crystal; symmetry; system; theory; remark; result
Ni₂Sc₂Si; Immm, No. 71; -2.25% biaxial strain in the (001) plane; vdW-DF2; -; mean atomic volume 16 Å3/atom
NbTe; P-6m2, No. 187; -; PBEsol; -; formation enthalpy -0.2 eV per atom
MgCu₂SiTe₄; I-42m, No. 121; -; PBEsol; doubtful; effective mass of electrons 0.10 m_e
Ba2ZrSnN4; I-4; -; r2SCAN; without LO-TO splitting; highest phonon wavenumber at q = 0 (without LO–TO splitting) 749 cm^-1